[GGA-PBEsol] anti-K2NiF4-type Ca4As2O, +1% strain applied along the [001] axis: average lateral strain = -0.184 %
[GGA-PBEsol] CsSrCl3 (#8), -1.5% strain applied along the [100] axis: average lateral strain = 0.587 %
[GGA-PBE] MnGe4Se2Te3 (#107), +1% strain applied along the [001] axis: average lateral strain = -0.071 %
[PBE+D3(BJ)] tetragonal BiOCl, +3% strain applied along the [110] axis: average lateral strain = -1.024 %
[GGA-PBE] Mn3Ir (#194), -2.25% strain applied along the [1-100] axis: average lateral strain = 0.647 %
[GGA-PBEsol] SrSnBi2 (#139), +1.6% strain applied along the [110] axis: average lateral strain = -0.583 %
[GGA-PBEsol] Co3Pd (#164), -1.5% strain applied along the [0001] axis: average lateral strain = 0.397 %
[GGA-PBEsol] Fe5Co2Pt2Ni (#123), -2% strain applied along the [110] axis: average lateral strain = 0.751 %
[GGA-PBE] MgFeO2 (#166), +3% strain applied along the [1-100] axis: average lateral strain = -0.775 %
[GGA-PBE] chalcopyrite CuGaTe2, -0.75% strain applied along the [001] axis: average lateral strain = 0.264 %
[GGA-PBEsol] LaH2F (#191), -1% strain applied along the [11-20] axis: average lateral strain = 0.165 %
[GGA-PBE] BiIn3O6 (#146), +1% strain applied along the [11-20] axis: average lateral strain = -0.366 %
[GGA-PBEsol] K6ZnS4 (#186), -0.75% strain applied along the [11-20] axis: average lateral strain = 0.226 %
[r2SCAN+D3(BJ)] ordered Sn0.5Ge0.5Se2 (#164), +2.4% strain applied along the [0001] axis: average lateral strain = -0.174 %
[GGA-PBEsol] defect chalcopyrite HgGa2Se4 (I-4), +1.5% uniaxial strain along [001]: average lateral strain = -0.580 %
[r²SCAN] Ta3Si (#86), +0.8% strain applied along the [001] axis: average lateral strain = -0.240 %
[r²SCAN] BaGa2H2 (#164), +1.5% strain applied along the [0001] axis: average lateral strain = -0.210 %
[PBE+D3(BJ)] Ta4MoS8 (#164), +0.75% strain applied along the [0001] axis: average lateral strain = -0.034 %
[GGA-PBEsol] Tl2TaNbO6 (P4/mmm), +3% uniaxial strain along [110]: average lateral strain = -0.850 %
[GGA-PBEsol] ordered Ta0.5Nb0.5N (#174), +2% strain applied along the [0001] axis: average lateral strain = -0.458 %
[GGA-PBE] CoCuAl2 (P4/mmm), +1.5% uniaxial strain along [001]: average lateral strain = -0.573 %
[GGA-PBEsol] SnGe2Te3 (#164), +4.5% strain applied along the [11-20] axis: average lateral strain = -1.141 %
[GGA-PBEsol] NASICON-type CaTi4P6O24, +2.25% strain applied along the [0001] axis: average lateral strain = -1.091 %
[GGA-PBEsol] Sn3STe2 (#164), +2% strain applied along the [0001] axis: average lateral strain = -0.633 %